Relaxed structures from a DFT study of CH3 adsorbed on Ru(10-15) precovered with 0.6 cymene per nm²

They can include metastable forms and reference structures, such as a clean host or a free molecule. Learned potentials proposed many of the starting structures, and made any amorphous part.

A slab (C11H17Ru100), relaxed in rev-vdW-DF2 with the first 50 atoms held:
128
Lattice="14.2115 0 0 -6.4626 11.9131 0 0 0 25" pbc="T T F"
Ru 7.378 0.919 6
Ru 6.086 3.301 6
Ru 4.793 5.684 6
Ru 3.501 8.067 6
Ru 2.208 10.449 6
Ru 0.273 0.148 6.134
Ru -1.02 2.53 6.134
Ru -2.312 4.913 6.134
Ru -3.605 7.296 6.134
Ru -4.897 9.678 6.134
Ru 4.793 1.058 6.803
Ru 3.501 3.441 6.803
Ru 2.208 5.824 6.803
Ru 0.916 8.206 6.803
Ru -0.377 10.589 6.803
Ru 11.899 0.287 6.937
Ru 10.607 2.67 6.937
Ru 9.314 5.053 6.937
Ru 8.022 7.435 6.937
Ru 6.729 9.818 6.937
Ru 2.208 1.198 7.607
Ru 0.916 3.581 7.607
Ru -0.377 5.963 7.607
Ru -1.669 8.346 7.607
Ru -2.962 10.729 7.607
Ru 9.314 0.427 7.741
Ru 8.022 2.81 7.741
Ru 6.729 5.192 7.741
Ru 5.437 7.575 7.741
Ru 4.144 9.957 7.741
Ru -0.377 1.338 8.411
Ru -1.669 3.72 8.411
Ru -2.962 6.103 8.411
Ru -4.254 8.485 8.411
Ru -5.547 10.868 8.411
Ru 6.729 0.567 8.544
Ru 5.437 2.949 8.544
Ru 4.144 5.332 8.544
Ru 2.852 7.714 8.544
Ru 1.559 10.097 8.544
Ru 11.25 1.477 9.214
Ru 9.957 3.86 9.214
Ru 8.665 6.242 9.214
Ru 7.372 8.625 9.214
Ru 6.08 11.008 9.214
Ru 4.144 0.706 9.348
Ru 2.852 3.089 9.348
Ru 1.559 5.471 9.348
Ru 0.267 7.854 9.348
Ru -1.026 10.237 9.348
Ru 8.666 1.622 10.008
Ru 7.384 4.008 10.011
Ru 6.094 6.387 10.012
Ru 4.794 8.765 10.011
Ru 3.499 11.15 10.01
Ru 1.571 0.846 10.122
Ru 0.275 3.236 10.121
Ru -1.016 5.609 10.119
Ru -2.306 7.999 10.107
Ru -3.606 10.382 10.117
Ru 6.084 1.753 10.792
Ru 4.787 4.139 10.795
Ru 3.493 6.526 10.792
Ru 2.208 8.903 10.796
Ru 0.903 11.288 10.793
Ru 10.582 5.747 10.934
Ru 9.297 8.118 10.932
Ru 13.184 0.983 10.958
Ru 11.883 3.355 10.953
Ru 8 10.515 10.951
Ru 3.48 1.884 11.648
Ru 2.185 4.278 11.649
Ru 0.891 6.654 11.648
Ru -0.399 9.043 11.624
Ru 10.574 1.123 11.709
Ru 9.296 3.497 11.738
Ru 6.705 8.269 11.74
Ru 5.413 10.636 11.709
Ru -1.692 11.413 11.654
Ru 8.001 5.88 11.754
Ru 0.92 2.045 12.32
Ru -0.431 4.422 12.334
Ru -1.708 6.791 12.325
Ru -2.997 9.162 12.324
Ru -4.286 11.526 12.333
Ru 7.957 1.228 12.479
Ru 6.683 3.622 12.47
Ru 5.386 6.009 12.471
Ru 4.088 8.382 12.474
Ru 2.826 10.782 12.462
Ru 11.287 4.627 13.083
Ru 10.003 6.968 13.087
Ru 8.736 9.318 13.081
Ru 5.48 1.44 13.232
Ru 12.561 2.198 13.158
Ru 4.207 3.822 13.23
Ru 2.905 6.192 13.232
Ru 7.411 11.712 13.161
Ru 1.588 8.549 13.264
Ru 0.287 10.983 13.292
H 1.779 2.581 14.289
H 3.382 11.767 14.572
C 0.82 9.818 15.024
H 4.277 10.283 15.077
C 11.892 0.197 15.159
C 11.871 1.623 15.191
H 1.52 8.928 15.222
C 6.666 11.416 15.23
C 0.152 0.239 15.294
C 0.141 1.668 15.307
C -1.107 2.357 15.31
H 0.636 4.477 15.317
C 4.147 11.357 15.272
H 10.923 2.121 15.409
C 1.443 2.436 15.365
H -0.157 9.526 15.443
H 2.849 0.752 15.482
H 6.653 10.351 15.471
H -1.141 3.401 15.617
H 1.284 10.615 15.631
H -5.402 11.625 15.581
C 1.307 3.852 15.928
H 2.292 4.344 15.92
C 2.589 1.669 16.031
H 3.492 2.3 16.042
H 3.727 11.483 16.286
H 0.936 3.836 16.965
H 2.341 1.404 17.072

A slab (C11H17Ru100), relaxed in rev-vdW-DF2 with the first 50 atoms held:
128
Lattice="14.2115 0 0 -6.4626 11.9131 0 0 0 25" pbc="T T F"
Ru 7.378 0.919 6
Ru 6.086 3.301 6
Ru 4.793 5.684 6
Ru 3.501 8.067 6
Ru 2.208 10.449 6
Ru 0.273 0.148 6.134
Ru -1.02 2.53 6.134
Ru -2.312 4.913 6.134
Ru -3.605 7.296 6.134
Ru -4.897 9.678 6.134
Ru 4.793 1.058 6.803
Ru 3.501 3.441 6.803
Ru 2.208 5.824 6.803
Ru 0.916 8.206 6.803
Ru -0.377 10.589 6.803
Ru 11.899 0.287 6.937
Ru 10.607 2.67 6.937
Ru 9.314 5.053 6.937
Ru 8.022 7.435 6.937
Ru 6.729 9.818 6.937
Ru 2.208 1.198 7.607
Ru 0.916 3.581 7.607
Ru -0.377 5.963 7.607
Ru -1.669 8.346 7.607
Ru -2.962 10.729 7.607
Ru 9.314 0.427 7.741
Ru 8.022 2.81 7.741
Ru 6.729 5.192 7.741
Ru 5.437 7.575 7.741
Ru 4.144 9.957 7.741
Ru -0.377 1.338 8.411
Ru -1.669 3.72 8.411
Ru -2.962 6.103 8.411
Ru -4.254 8.485 8.411
Ru -5.547 10.868 8.411
Ru 6.729 0.567 8.544
Ru 5.437 2.949 8.544
Ru 4.144 5.332 8.544
Ru 2.852 7.714 8.544
Ru 1.559 10.097 8.544
Ru 11.25 1.477 9.214
Ru 9.957 3.86 9.214
Ru 8.665 6.242 9.214
Ru 7.372 8.625 9.214
Ru 6.08 11.008 9.214
Ru 4.144 0.706 9.348
Ru 2.852 3.089 9.348
Ru 1.559 5.471 9.348
Ru 0.267 7.854 9.348
Ru -1.026 10.237 9.348
Ru 8.675 1.624 10.014
Ru 7.379 4.001 10.012
Ru 6.087 6.386 10.012
Ru 4.794 8.767 10.007
Ru 3.503 11.155 10.011
Ru 1.565 0.848 10.127
Ru 0.279 3.23 10.122
Ru -1.017 5.618 10.109
Ru -2.306 7.996 10.126
Ru -3.603 10.379 10.125
Ru 6.08 1.758 10.798
Ru 4.792 4.142 10.796
Ru 3.496 6.525 10.798
Ru 2.205 8.906 10.796
Ru 0.911 11.286 10.799
Ru 11.883 3.376 10.942
Ru 10.582 5.749 10.93
Ru 8.015 10.521 10.937
Ru 13.179 0.971 10.952
Ru 9.295 8.13 10.955
Ru 2.188 4.271 11.646
Ru -0.395 9.034 11.644
Ru -1.692 11.41 11.649
Ru 10.584 1.114 11.724
Ru 3.468 1.886 11.651
Ru 9.3 3.5 11.726
Ru 8.003 5.876 11.71
Ru 0.892 6.652 11.651
Ru 6.705 8.248 11.72
Ru 5.399 10.65 11.715
Ru 0.856 2.049 12.333
Ru -0.396 4.421 12.315
Ru -1.719 6.762 12.342
Ru -2.977 9.132 12.328
Ru -4.238 11.576 12.34
Ru 7.966 1.237 12.477
Ru 6.675 3.622 12.475
Ru 5.382 6.008 12.477
Ru 4.092 8.386 12.474
Ru 2.802 10.773 12.473
Ru 12.551 2.236 13.104
Ru 11.359 4.543 13.129
Ru 10.019 6.945 13.117
Ru 5.485 1.433 13.236
Ru 4.194 3.812 13.234
Ru 2.904 6.197 13.237
Ru 1.609 8.582 13.234
Ru 8.715 9.331 13.154
Ru 0.313 10.964 13.235
Ru 7.426 11.752 13.154
H 8.655 6.161 14.385
C 11.461 3.372 14.908
H 5.951 9.422 14.891
C -4.797 11.051 14.943
H -3.799 11.514 14.919
H 11.963 2.349 15.031
C 6.938 9.883 14.986
C 0.536 0.018 15.19
H 1.626 1.886 15.242
H 10.414 3.177 15.193
C 8.059 9.009 15.212
C -4.863 9.641 15.212
C 7 11.298 15.229
H 6.851 7.271 15.316
C 8.876 6.593 15.411
H 9.91 6.982 15.509
H -3.955 9.116 15.513
H 11.969 4.012 15.647
H 6.111 11.821 15.586
C 0.817 1.371 15.787
H -0.068 2.021 15.765
C 7.8 7.621 15.765
H 8.827 5.701 16.056
H 1.14 1.257 16.838
C 7.609 7.714 17.29
H 6.818 8.436 17.541
H 7.325 6.736 17.705
H 8.538 8.041 17.782

A slab (C11H17Ru100), relaxed in rev-vdW-DF2 with the first 50 atoms held:
128
Lattice="14.2115 0 0 -6.4626 11.9131 0 0 0 25" pbc="T T F"
Ru 7.378 0.919 6
Ru 6.086 3.301 6
Ru 4.793 5.684 6
Ru 3.501 8.067 6
Ru 2.208 10.449 6
Ru 0.273 0.148 6.134
Ru -1.02 2.53 6.134
Ru -2.312 4.913 6.134
Ru -3.605 7.296 6.134
Ru -4.897 9.678 6.134
Ru 4.793 1.058 6.803
Ru 3.501 3.441 6.803
Ru 2.208 5.824 6.803
Ru 0.916 8.206 6.803
Ru -0.377 10.589 6.803
Ru 11.899 0.287 6.937
Ru 10.607 2.67 6.937
Ru 9.314 5.053 6.937
Ru 8.022 7.435 6.937
Ru 6.729 9.818 6.937
Ru 2.208 1.198 7.607
Ru 0.916 3.581 7.607
Ru -0.377 5.963 7.607
Ru -1.669 8.346 7.607
Ru -2.962 10.729 7.607
Ru 9.314 0.427 7.741
Ru 8.022 2.81 7.741
Ru 6.729 5.192 7.741
Ru 5.437 7.575 7.741
Ru 4.144 9.957 7.741
Ru -0.377 1.338 8.411
Ru -1.669 3.72 8.411
Ru -2.962 6.103 8.411
Ru -4.254 8.485 8.411
Ru -5.547 10.868 8.411
Ru 6.729 0.567 8.544
Ru 5.437 2.949 8.544
Ru 4.144 5.332 8.544
Ru 2.852 7.714 8.544
Ru 1.559 10.097 8.544
Ru 11.25 1.477 9.214
Ru 9.957 3.86 9.214
Ru 8.665 6.242 9.214
Ru 7.372 8.625 9.214
Ru 6.08 11.008 9.214
Ru 4.144 0.706 9.348
Ru 2.852 3.089 9.348
Ru 1.559 5.471 9.348
Ru 0.267 7.854 9.348
Ru -1.026 10.237 9.348
Ru 8.677 1.621 10.014
Ru 7.377 4 10.01
Ru 6.084 6.387 10.011
Ru 4.792 8.772 10.007
Ru 3.508 11.155 10.012
Ru 1.569 0.846 10.12
Ru 0.278 3.233 10.107
Ru -1.018 5.618 10.121
Ru -2.307 7.994 10.121
Ru -3.605 10.38 10.119
Ru 6.075 1.757 10.786
Ru 4.789 4.145 10.794
Ru 3.491 6.522 10.795
Ru 2.205 8.906 10.796
Ru 0.906 11.29 10.791
Ru 13.167 0.981 10.934
Ru 11.883 3.353 10.933
Ru 10.581 5.749 10.952
Ru 9.308 8.135 10.957
Ru 8.006 10.502 10.951
Ru 3.483 1.883 11.625
Ru 2.187 4.273 11.648
Ru -0.397 9.036 11.647
Ru -1.691 11.423 11.649
Ru 9.287 3.497 11.74
Ru 7.999 5.869 11.711
Ru 0.891 6.644 11.654
Ru 6.701 8.269 11.711
Ru 5.419 10.646 11.741
Ru 10.584 1.118 11.752
Ru 0.878 2.024 12.325
Ru -0.416 4.396 12.331
Ru -1.699 6.76 12.329
Ru -2.955 9.188 12.322
Ru -4.307 11.574 12.33
Ru 7.948 1.247 12.477
Ru 6.704 3.64 12.454
Ru 5.38 6.001 12.475
Ru 4.086 8.395 12.47
Ru 2.801 10.774 12.47
Ru 12.589 2.203 13.086
Ru 11.32 4.552 13.082
Ru 7.41 11.771 13.083
Ru 2.894 6.209 13.235
Ru 9.984 6.945 13.158
Ru 1.603 8.584 13.23
Ru 8.693 9.355 13.161
Ru 0.332 10.97 13.233
Ru 5.49 1.412 13.293
Ru 4.157 3.809 13.261
H -2.008 9.6 14.3
H 6.522 5.943 14.661
C 4.896 2.54 15.033
H 5.789 7.522 15.106
H 4.546 3.623 15.201
C 9.123 6.668 15.195
H -1.064 7.547 15.246
C 7.95 7.477 15.18
C 8.062 8.892 15.238
C 6.614 6.83 15.325
C -3.792 7.283 15.313
C -3.668 8.702 15.302
C -4.85 9.509 15.283
H 9.012 5.602 15.407
C -2.304 9.354 15.369
H 4.139 1.909 15.526
H 7.172 9.475 15.488
H 5.846 2.522 15.594
H -2.943 6.673 15.616
H -4.781 10.557 15.568
H -2.934 11.444 15.584
C -1.198 8.435 15.885
H -0.239 8.978 15.878
C -2.302 10.702 16.095
H -1.279 11.109 16.108
H 6.492 6.455 16.357
H -1.399 8.104 16.918
H -2.648 10.595 17.136

A slab (C11H17Ru100), relaxed in rev-vdW-DF2 with the first 50 atoms held:
128
Lattice="14.2115 0 0 -6.4626 11.9131 0 0 0 25" pbc="T T F"
Ru 7.378 0.919 6
Ru 6.086 3.301 6
Ru 4.793 5.684 6
Ru 3.501 8.067 6
Ru 2.208 10.449 6
Ru 0.273 0.148 6.134
Ru -1.02 2.53 6.134
Ru -2.312 4.913 6.134
Ru -3.605 7.296 6.134
Ru -4.897 9.678 6.134
Ru 4.793 1.058 6.803
Ru 3.501 3.441 6.803
Ru 2.208 5.824 6.803
Ru 0.916 8.206 6.803
Ru -0.377 10.589 6.803
Ru 11.899 0.287 6.937
Ru 10.607 2.67 6.937
Ru 9.314 5.053 6.937
Ru 8.022 7.435 6.937
Ru 6.729 9.818 6.937
Ru 2.208 1.198 7.607
Ru 0.916 3.581 7.607
Ru -0.377 5.963 7.607
Ru -1.669 8.346 7.607
Ru -2.962 10.729 7.607
Ru 9.314 0.427 7.741
Ru 8.022 2.81 7.741
Ru 6.729 5.192 7.741
Ru 5.437 7.575 7.741
Ru 4.144 9.957 7.741
Ru -0.377 1.338 8.411
Ru -1.669 3.72 8.411
Ru -2.962 6.103 8.411
Ru -4.254 8.485 8.411
Ru -5.547 10.868 8.411
Ru 6.729 0.567 8.544
Ru 5.437 2.949 8.544
Ru 4.144 5.332 8.544
Ru 2.852 7.714 8.544
Ru 1.559 10.097 8.544
Ru 11.25 1.477 9.214
Ru 9.957 3.86 9.214
Ru 8.665 6.242 9.214
Ru 7.372 8.625 9.214
Ru 6.08 11.008 9.214
Ru 4.144 0.706 9.348
Ru 2.852 3.089 9.348
Ru 1.559 5.471 9.348
Ru 0.267 7.854 9.348
Ru -1.026 10.237 9.348
Ru 8.678 1.624 10.015
Ru 7.383 4.005 10.013
Ru 6.088 6.386 10.009
Ru 4.794 8.768 10.008
Ru 3.498 11.153 10.007
Ru 1.563 0.856 10.124
Ru 0.276 3.224 10.121
Ru -1.017 5.62 10.109
Ru -2.312 7.998 10.126
Ru -3.6 10.378 10.123
Ru 6.078 1.757 10.796
Ru 4.789 4.144 10.794
Ru 3.493 6.522 10.799
Ru 2.202 8.909 10.797
Ru 0.912 11.288 10.797
Ru 13.176 0.962 10.94
Ru 11.888 3.366 10.945
Ru 10.586 5.742 10.942
Ru 9.289 8.133 10.957
Ru 8.015 10.513 10.96
Ru 3.48 1.893 11.642
Ru 0.892 6.656 11.648
Ru -1.691 11.417 11.646
Ru 10.595 1.118 11.726
Ru 9.291 3.497 11.736
Ru 2.179 4.268 11.65
Ru 8 5.881 11.735
Ru 6.709 8.255 11.713
Ru -0.405 9.029 11.65
Ru 5.408 10.659 11.708
Ru 0.841 2.042 12.341
Ru -0.389 4.424 12.313
Ru -1.715 6.775 12.336
Ru -2.991 9.145 12.332
Ru -4.252 11.583 12.322
Ru 7.969 1.24 12.475
Ru 6.679 3.626 12.472
Ru 5.382 6.001 12.471
Ru 4.087 8.388 12.475
Ru 2.795 10.778 12.472
Ru 12.574 2.3 13.129
Ru 11.3 4.562 13.117
Ru 10.02 6.947 13.093
Ru 5.501 1.441 13.235
Ru 4.19 3.812 13.231
Ru 2.897 6.191 13.236
Ru 1.601 8.583 13.235
Ru 8.706 9.337 13.164
Ru 0.311 10.964 13.233
Ru 7.383 11.727 13.162
H 3.095 0.227 14.284
H 4.682 9.367 14.685
C 11.742 3.105 14.929
H 11.227 4.122 15.074
H 5.612 7.884 15.091
C 8.001 9.038 15.246
C 6.756 9.717 15.18
C 6.718 11.143 15.198
H 1.905 2.118 15.279
H 10.99 2.376 15.273
C 5.485 8.95 15.328
C -4.984 9.788 15.288
C -5.013 11.218 15.296
C -6.269 11.893 15.304
C 2.743 0.09 15.357
H 5.765 11.631 15.419
H 8.003 7.975 15.499
H -2.292 10.34 15.513
H 0.149 1.024 15.609
H -1.619 3.165 15.627
H -4.067 9.274 15.568
C 2.581 1.509 15.901
H 3.559 2.017 15.896
C -2.575 11.258 16.05
H -1.682 11.901 16.075
H 5.119 9.037 16.367
H 2.203 1.5 16.937
H -2.841 10.997 17.088

A slab (C10H14Ru100), relaxed in rev-vdW-DF2 with the first 50 atoms held:
124
Lattice="14.2115 0 0 -6.4626 11.9131 0 0 0 25" pbc="T T F"
Ru 7.378 0.919 6
Ru 6.086 3.301 6
Ru 4.793 5.684 6
Ru 3.501 8.067 6
Ru 2.208 10.449 6
Ru 0.273 0.148 6.134
Ru -1.02 2.53 6.134
Ru -2.312 4.913 6.134
Ru -3.605 7.296 6.134
Ru -4.897 9.678 6.134
Ru 4.793 1.058 6.803
Ru 3.501 3.441 6.803
Ru 2.208 5.824 6.803
Ru 0.916 8.206 6.803
Ru -0.377 10.589 6.803
Ru 11.899 0.287 6.937
Ru 10.607 2.67 6.937
Ru 9.314 5.053 6.937
Ru 8.022 7.435 6.937
Ru 6.729 9.818 6.937
Ru 2.208 1.198 7.607
Ru 0.916 3.581 7.607
Ru -0.377 5.963 7.607
Ru -1.669 8.346 7.607
Ru -2.962 10.729 7.607
Ru 9.314 0.427 7.741
Ru 8.022 2.81 7.741
Ru 6.729 5.192 7.741
Ru 5.437 7.575 7.741
Ru 4.144 9.957 7.741
Ru -0.377 1.338 8.411
Ru -1.669 3.72 8.411
Ru -2.962 6.103 8.411
Ru -4.254 8.485 8.411
Ru -5.547 10.868 8.411
Ru 6.729 0.567 8.544
Ru 5.437 2.949 8.544
Ru 4.144 5.332 8.544
Ru 2.852 7.714 8.544
Ru 1.559 10.097 8.544
Ru 11.25 1.477 9.214
Ru 9.957 3.86 9.214
Ru 8.665 6.242 9.214
Ru 7.372 8.625 9.214
Ru 6.08 11.008 9.214
Ru 4.144 0.706 9.348
Ru 2.852 3.089 9.348
Ru 1.559 5.471 9.348
Ru 0.267 7.854 9.348
Ru -1.026 10.237 9.348
Ru 8.674 1.623 10.013
Ru 7.382 4.002 10.013
Ru 6.087 6.384 10.01
Ru 4.79 8.768 10.005
Ru 3.501 11.155 10.012
Ru 1.569 0.847 10.122
Ru 0.279 3.233 10.121
Ru -1.014 5.618 10.111
Ru -2.308 8 10.124
Ru -3.602 10.379 10.123
Ru 6.079 1.759 10.797
Ru 4.787 4.143 10.798
Ru 3.495 6.525 10.797
Ru 2.202 8.905 10.798
Ru 0.912 11.288 10.797
Ru 11.876 3.362 10.937
Ru 10.591 5.745 10.939
Ru 9.299 8.132 10.946
Ru 8.016 10.521 10.934
Ru 13.173 0.968 10.952
Ru 3.474 1.893 11.65
Ru 2.186 4.275 11.647
Ru -0.399 9.034 11.65
Ru -1.698 11.413 11.648
Ru 10.588 1.118 11.738
Ru 9.292 3.499 11.745
Ru 7.999 5.882 11.72
Ru 0.894 6.653 11.651
Ru 6.699 8.247 11.71
Ru 5.403 10.655 11.716
Ru 0.867 2.049 12.322
Ru -0.421 4.41 12.326
Ru -1.706 6.778 12.332
Ru -2.988 9.149 12.332
Ru -4.24 11.582 12.33
Ru 7.967 1.241 12.474
Ru 6.675 3.625 12.474
Ru 5.384 6.009 12.475
Ru 4.089 8.387 12.473
Ru 2.8 10.771 12.474
Ru 12.583 2.246 13.085
Ru 11.3 4.573 13.086
Ru 10.02 6.953 13.111
Ru 8.699 9.34 13.133
Ru 5.485 1.432 13.236
Ru 4.194 3.813 13.236
Ru 2.905 6.199 13.237
Ru 1.608 8.586 13.237
Ru 0.309 10.966 13.234
Ru 7.417 11.755 13.171
H 8.818 6.232 14.549
H 5.898 9.267 14.787
C 6.813 9.851 14.927
C -5.114 11.366 15.045
H 2.272 0.047 15.062
C 8.032 9.127 15.184
C -4.985 9.928 15.173
C 6.678 11.255 15.162
C 0.116 0.139 15.298
H 6.992 7.298 15.445
H 10.062 7.307 15.446
H 5.691 11.671 15.375
H 0.929 2.134 15.494
C 9.074 6.803 15.495
H -4.023 9.53 15.501
H -0.843 2.048 15.66
C 7.924 7.756 15.829
C 0.103 1.522 15.885
H 9.18 5.998 16.238
H 0.201 1.472 16.984
C 7.781 7.931 17.352
H 6.943 8.602 17.592
H 7.596 6.962 17.838
H 8.698 8.363 17.782
